DFT results

According to r2SCAN meta-GGA, LuLiO2 (Pnma) has a density of 7.62 g/cm³ and a cohesive energy of 6.08 eV/atom.